DFT results

HfSeTe (#156)
functional: rev-vdW-DF2
electronic density of states near the Fermi level (within about 0.4 eV): 0.206 states/eV per atom